First-principles data

1. monoclinic ZrO2, O-site vacancy neighboring a La atom occupying a Zr lattice site, charge 0, spin 1/2, on the O site with 3 Zr at a mean 2.09 Å, about C1 symmetry, nucleus: Zr with 6 O at 2.07 to 2.17 Å, 3.6 Å from the atom with the most spin: DD-PBE0 on HSE06 geometries (remark: not checked against measurements) quadrupole interaction constant eQV_zz/h for zirconium-91 -55.6 MHz